tetragonal polymorph of HfO2 (P42/nmc) with 12.5% of its cation sites taken by Ga and 12.5% by Nb, stress-free, one quasi-random Hf24Ga4Nb4O64 cell by DFT (LDA) (remark: not checked against measurements; the tetragonal cell is distorted, and is tetragonal only on average) → min(a_pc, b_pc, c_pc) 4.959 Å, intermediate axis length of the pseudocubic unit cell 4.992 Å, longest cell edge in the pseudocubic setting 5.140 Å
bulk SnF4 (I4/mmm), etch reaction SnF4(s) + 3 Hacac(g) → SnF(acac)3(g) + 3 HF(g) by rev-vdW-DF2//r²SCAN+rVV10 (remark: only r2SCAN+rVV10 has a lab check's verdict) → overall reaction energy, normalized per atom removed 1.43 eV